Simulation summary

CsKAu [Cmcm]; r2SCAN; width of the clear window above the lowest plasmon: 0.00 eV; width of the hyperbolic range of photon energy: 0.00 eV; chroma C*: 11; lightness L*: 51; redness a*: 10; yellowness b*: 5
KBaBi2O6 [I-42m]; r²SCAN+rVV10; width of the clear window above the lowest plasmon: 0.40 eV; width of the hyperbolic range of photon energy: 0.00 eV; chroma C*: 9; lightness L*: 38; redness a*: -7; yellowness b*: -6
YN6 [No. 176]; r2SCAN; width of the clear window above the lowest plasmon: 0.00 eV; width of the hyperbolic range of photon energy: 0.27 eV; chroma C*: 18; lightness L*: 68; redness a*: -3; yellowness b*: -18
Cu3Se2S [No. 63]; r²SCAN+rVV10; width of the clear window above the lowest plasmon: 0.00 eV; width of the hyperbolic range of photon energy: 0.39 eV; chroma C*: 10; lightness L*: 62; redness a*: -9; yellowness b*: 6
Li2SbBr4 [No. 139]; r²SCAN+rVV10; width of the clear window above the lowest plasmon: 1.13 eV; width of the hyperbolic range of photon energy: 2.27 eV; chroma C*: 60; lightness L*: 83; redness a*: -14; yellowness b*: 59
MoI2F6 [Cmmm]; r2SCAN; width of the clear window above the lowest plasmon: 1.26 eV; width of the hyperbolic range of photon energy: 2.81 eV; chroma C*: 1; lightness L*: 65; redness a*: 1; yellowness b*: 0.00
Sc2TiN3 [No. 139]; r2SCAN; width of the clear window above the lowest plasmon: 0.00 eV; width of the hyperbolic range of photon energy: 0.00 eV; chroma C*: 13; lightness L*: 52; redness a*: -8; yellowness b*: -9
rocksalt ZrS; r2SCAN; width of the clear window above the lowest plasmon: 0.31 eV; width of the hyperbolic range of photon energy: 0.00 eV; chroma C*: 4; lightness L*: 94; redness a*: -1; yellowness b*: 4
K2BaPt3P3 [No. 187]; r2SCAN; width of the clear window above the lowest plasmon: 0.00 eV; width of the hyperbolic range of photon energy: 0.84 eV; chroma C*: 19; lightness L*: 81; redness a*: -8; yellowness b*: 17
Ba2P [No. 166]; r²SCAN+rVV10; width of the clear window above the lowest plasmon: 0.54 eV; width of the hyperbolic range of photon energy: 0.42 eV; chroma C*: 2; lightness L*: 57; redness a*: -2; yellowness b*: -1
BaGaN [No. 129]; r²SCAN+rVV10; width of the clear window above the lowest plasmon: 0.12 eV; width of the hyperbolic range of photon energy: 0.12 eV; chroma C*: 7; lightness L*: 57; redness a*: 4; yellowness b*: -6
KNa2MgP [No. 129]; r²SCAN+rVV10; width of the clear window above the lowest plasmon: 0.33 eV; width of the hyperbolic range of photon energy: 0.63 eV; chroma C*: 15; lightness L*: 64; redness a*: -3; yellowness b*: 14
Sr3Ag4I [No. 166]; r²SCAN+rVV10; width of the clear window above the lowest plasmon: 0.00 eV; width of the hyperbolic range of photon energy: 0.48 eV; chroma C*: 7; lightness L*: 80; redness a*: 0.00; yellowness b*: 7
orthorhombic CaMoO3; r2SCAN; width of the clear window above the lowest plasmon: 1.34 eV; width of the hyperbolic range of photon energy: 1.03 eV; chroma C*: 62; lightness L*: 65; redness a*: 3; yellowness b*: 62
ZrSCl [Cmcm]; r²SCAN+rVV10; width of the clear window above the lowest plasmon: 0.50 eV; width of the hyperbolic range of photon energy: 2.06 eV; chroma C*: 27; lightness L*: 65; redness a*: 2; yellowness b*: 27
TlCu2S2 [No. 139]; r2SCAN; width of the clear window above the lowest plasmon: 0.58 eV; width of the hyperbolic range of photon energy: 0.15 eV; chroma C*: 13; lightness L*: 62; redness a*: -10; yellowness b*: 8